Computed values

## triclinic La3YAg4Te8 in P1, #1
HSE06 results
ω_max(Γ) of the simulation cell: 174.6 cm⁻¹
formation energy referenced to the P212121 phases of YAgTe2 and LaAgTe2: 3.386 meV per atom

## tetragonal ordered Rb0.5Na0.25Li0.25Br in P4mm, #99
LDA results
ω_max(Γ) of the simulation cell: 363.5 cm⁻¹

## rhombohedral BiSb in R3m, #160
optB86b-vdW results
ω_max(Γ) of the simulation cell: 125.3 cm⁻¹

## SnSb2As in Pmm2
PET-MAD-S 1.6 (machine-learned potential) results
ω_max(Γ) of the simulation cell: 175.5 cm⁻¹

## orthorhombic La3LuSe4F4 in Imm2, #44
r²SCAN results
ω_max(Γ) of the simulation cell: 427.8 cm⁻¹
formation energy referenced to the Cmcm phases of LuSeF and LaSeF: 25.67 meV per atom

## NiFBr in P21/m
r2SCAN+rVV10 results
ω_max(Γ) of the simulation cell: 388.9 cm⁻¹
maximum local spin moment: 1.638 μ_B

## monoclinic ordered AgSe0.5S0.5 in Cm, #8
PET-OMat-S (machine-learned potential) results
ω_max(Γ) of the simulation cell: 265.6 cm⁻¹
formation energy referenced to the C2/m phases of AgSe and AgS: 0.285 meV per atom

## monoclinic Rb3Bi3Te2SSe3 in Cm, #8
r²SCAN results
ω_max(Γ) of the simulation cell: 200.9 cm⁻¹

## monoclinic Cd4Hg2S3Te2Se in Cm, #8
r²SCAN results
ω_max(Γ) of the simulation cell: 277.1 cm⁻¹
formation energy referenced to the Cm phases of Cd4Hg2S3Te3 and Cd4Hg2S3Se3: 8.954 meV per atom

## monoclinic ordered Mo0.5W0.5Se1.75S0.25 in Cm, #8
PET-OMAD-S+D3(BJ) (machine-learned potential) results
ω_max(Γ) of the simulation cell: 410.4 cm⁻¹
formation energy referenced to the P-6m2 phases of MoWSe4 and MoWS4: 5.345 meV per atom

## orthorhombic Fe2AlV in Cmmm, #65
GGA-PBEsol results
ω_max(Γ) of the simulation cell: 418.0 cm⁻¹

## thoreaulite (SnTa2O6)
GGA-PBEsol results
ω_max(Γ) of the simulation cell: 902.8 cm⁻¹

## ZrTiN in Cmmm
PET-MAD-S 1.6 (machine-learned potential) results
ω_max(Γ) of the simulation cell: 573.2 cm⁻¹
formation energy referenced to the Pnnm phases of Zr2N and Ti2N: 34.03 meV per atom

## BaPbTi3O8 in Cm
HSE06 results
ω_max(Γ) of the simulation cell: 708.2 cm⁻¹

## monoclinic Al2CrN3 in C2/m, #12
GGA-PBEsol results
ω_max(Γ) of the simulation cell: 714.6 cm⁻¹
maximum local spin moment: 2.295 μ_B

## orthorhombic ZrClBr2 in Ama2, #40
HSE06+D3(BJ) results
ω_max(Γ) of the simulation cell: 315.4 cm⁻¹